With r²SCAN ΔSCF, we obtain for an O atom (neighbours Ga at 1.91 Å (which has 4 O), Zn at 1.98 Å (4 O), Zn at 2.06 Å (4 O), In at 2.27 Å (5 O); 2.33 Å from the defect) at an O vacancy (charge +2; the missing O was bonded to 1 Ga and 2 Zn; nearest metals Zn at 2.2 Å, Ga at 2.3 Å, Zn at 2.5 Å, Zn at 3.1 Å and Ga at 3.7 Å) in low-density amorphous InGaZnO4 (5.53 g/cm³) (remark: not checked against measurements; a learned potential made the glass; without the cell's charged background, about 0.2 eV higher per unit of positive charge) an oxygen 1s core-level binding energy minus its mean value in the film without defects of 0.97 eV.